Computed values

formula & space group & case & theory & result \\
\hline
WMoSi4 & No. 12 & (100) face, 15.7 Å film & DFT (PBE) & mean distance to the closest neighbouring atom 2.577 Å; distance between the top and bottom atomic planes of the slab 14.25 Å; shortest nearest-neighbor distance 2.527 Å \\
Ge2Si3C3Sn2 & No. 160 & (11-20) face, 3.6 Å film & DFT (PBE) & mean distance to the closest neighbouring atom 1.999 Å; distance between the top and bottom atomic planes of the slab 3.004 Å; shortest nearest-neighbor distance 1.797 Å \\
CoFe & No. 221 & (110) face, 9.9 Å film & DFT (PBEsol) & mean distance to the closest neighbouring atom 2.384 Å; distance between the top and bottom atomic planes of the slab 7.973 Å; shortest nearest-neighbor distance 2.324 Å \\
MnZnTe2 & No. 164 & (10-10) face, 14.2 Å film & DFT (PBE) & mean distance to the closest neighbouring atom 2.810 Å; distance between the top and bottom atomic planes of the slab 13.43 Å; shortest nearest-neighbor distance 2.771 Å \\
tetragonal FeTe & No. 129 & atomically thin sheet, 3 layers & PBE+D3(BJ) & mean distance to the closest neighbouring atom 2.553 Å; height difference Δz between the highest and lowest atoms 16.42 Å; mean interlayer spacing ⟨d⟩ 6.369 Å \\
KYS2 & No. 166 & (11-20) face, 4.0 Å film & DFT (PBE) & mean distance to the closest neighbouring atom 2.738 Å; distance between the top and bottom atomic planes of the slab 2.331 Å; shortest nearest-neighbor distance 2.583 Å \\
WAlBi & No. 107 & (100) face, 5.3 Å film & DFT (PBE) & mean distance to the closest neighbouring atom 2.652 Å; distance between the top and bottom atomic planes of the slab 4.162 Å; shortest nearest-neighbor distance 2.333 Å \\
In3AsSb2 & No. 44 & (100) face, 4.6 Å film & DFT (PBE) & mean distance to the closest neighbouring atom 2.707 Å; distance between the top and bottom atomic planes of the slab 3.099 Å; shortest nearest-neighbor distance 2.631 Å \\